Simulation summary

formula; system; method; remark; Zr 3d5/2 CLS relative to the substrate component [eV]
surface-hydroxylated m-ZrO2(-111) (4.5 OH_br/nm²); "surface Zr atom (bonded to 6 O, and to S of the adsorbate; 1.2 Å below the adsorbate-free surface's top heavy atom) beside reacted BuSH (split into C4H9S (on Zr) and H (on O)), coverage 0.75 per nm²"; HSE06 ΔSCF on r2SCAN+rVV10 geometries; "its lab check passed, but had no case like this; other products may be lower; less sure for a transition metal in a compound"; -0.07